Simulation summary

crystal & space group & case & theory & remark & result \\
\hline
monoclinic scandium zirconium phosphide ScZrP₂ & #12 & - & r²SCAN & - & density of states within about 0.4 eV of the Fermi level 0.358 states/eV per atom; highest zone-centre vibration of the computed cell 357.3 cm⁻¹ \\
monoclinic In₂Al₂N₃As & #6 & - & r²SCAN-L & - & density of states within about 0.4 eV of the Fermi level 0.127 states/eV per atom \\
HfZr3Ta4N4 & I4mm & - & BEEF-vdW & - & density of states within about 0.4 eV of the Fermi level 0.468 states/eV per atom; energy of mixing from ZrTaN and HfTaN in the P4/nmm structure 1.231 meV/atom \\
rhombohedral Ga₃Al₄P₆Sb & #160 & - & LDA & - & density of states within about 0.4 eV of the Fermi level 0.061 states/eV per atom \\
TaMoRu2Au2 & Amm2 & - & HSE06 & - & density of states within about 0.4 eV of the Fermi level 0.443 states/eV per atom \\
tetragonal Ta-Ni compound TaNi₂ & #139 & - & SOGGA & - & density of states within about 0.4 eV of the Fermi level 0.489 states/eV per atom \\
Ba3FeBi2O9 & P-3m1 & +6.75% shear strain between [11-20] and [1-100] & r²SCAN & - & density of states within about 0.4 eV of the Fermi level 0.088 states/eV per atom; spin polarisation near the Fermi level -14.87 %; largest spin moment on one atom 3.818 μB; energy relative to the unstrained cell 15.50 meV/atom; shear stress 4.898 GPa \\
orthorhombic Fe-Cd compound Fe₃Cd & #65 & - & TM & doubtful: the cells may differ in a second way, such as a distortion that only some of them made, so their differences needn't come from the stated change & density of states within about 0.4 eV of the Fermi level 0.839 states/eV per atom; spin polarisation near the Fermi level -42.56 % \\